Simulation summary

| Formula | Space group | Functional | Result |
|---|---|---|---|
| GdRuC$_2$ | #63 | DFT (r2SCAN) | electrons per atom (filled shells, Gd 5d) 1.9; band centre from the Fermi level (filled shells, Gd 5d) -3.27 eV; electrons per atom (filled shells, Gd 4f) 7.1; band centre from the Fermi level (filled shells, Gd 4f) -4.83 eV; electrons per atom (filled shells, Ru 4d) 7.0; band centre from the Fermi level (filled shells, Ru 4d) -2.73 eV |
| V$_4$AuZnC$_2$ | #187 | DFT (r2SCAN) | electrons per atom (filled shells, C 2p) 3.3; band centre from the Fermi level (filled shells, C 2p) -4.62 eV |
| C$_{11}$H$_{15}$ClN$_4$O$_2$ | #2 | r2SCAN+rVV10 | electrons per atom (filled shells, N 2p) 3.0; band centre from the valence band top (filled shells, N 2p) -4.75 eV; electrons per atom (filled shells, Cl 3p) 5.0; band centre from the valence band top (filled shells, Cl 3p) -3.41 eV |
| Y$_2$Ni$_4$GeP$_3$ | #99 | DFT (r2SCAN) | electrons per atom (filled shells, Ge 4p) 3.1; band centre from the Fermi level (filled shells, Ge 4p) -4.00 eV; electrons per atom (filled shells, P 3p) 3.7; band centre from the Fermi level (filled shells, P 3p) -5.16 eV |